{"compound": "Ti2ZnN", "space_group": "Cmcm", "system": "(001) surface, 4.1 Å film", "method": "PBEsol", "surface energy σ [J/m^2]": 1.84}
{"compound": "Zr5Fe4Rh", "space_group": "P4/mmm", "method": "HSE03", "total magnetic moment per atom [μB per atom]": 0.51}